Computed values

At the DFT (r2SCAN) level, the (010) surface plane of CuSSb (Pnma, No. 62) (4.0 Å slab) shows an average nearest-neighbor distance ⟨d<sub>NN</sub>⟩ of 2.276 Å, a distance between the top and bottom atomic planes of the slab of 2.238 Å and a shortest interatomic distance of 2.174 Å.

According to DFT (PBEsol), AuBa<sub>8</sub>In<sub>2</sub> (C2/m, No. 12) has a density of electronic states g(E) within roughly 0.4 eV on either side of the Fermi level of 0.995 states/eV per atom.

At the r2SCAN+rVV10 level, the (111) surface plane of Al<sub>2</sub>BIr<sub>6</sub> (Fm-3m, No. 225) (9.1 Å slab) shows a density of electronic states g(E) within roughly 0.2 eV on either side of the Fermi level of 0.831 states/eV per atom.

At the PBEsol+D3 level, BiGaIn<sub>6</sub> (P4/mmm, No. 123) shows a density of electronic states g(E) within roughly 0.4 eV on either side of the Fermi level of 0.464 states/eV per atom.

At the r2SCAN+D3(BJ) level, the (110) surface plane of InTa<sub>3</sub> (P4/mmm, No. 123) (7.2 Å slab) shows a density of electronic states g(E) within roughly 0.2 eV on either side of the Fermi level of 0.836 states/eV per atom.

According to rVV10, a film, in (100) orientation, of B<sub>2</sub>Ru (thickness: approx. 10 Å) has a WF of 5.19 eV.

According to optPBE-vdW, Se on the O site (Se<sub>O</sub>) (site 2 of 3) in Ba<sub>6</sub>FO<sub>5</sub> (C2/m, No. 12) (1 out of 15) has a density of electronic states g(E) within roughly 0.4 eV on either side of the Fermi level of 0.200 states/eV per atom.

According to r2SCAN+D3(BJ)-ATM, the (010) surface plane of CsIn<sub>2</sub>O<sub>2</sub>Rb (Cm, No. 8) (5.3 Å slab) (remark: doubtful: the cells may differ in a second way, such as a distortion that only some of them made, so their differences needn't come from the stated change) has a VBM depth below vacuum of 2.89 eV.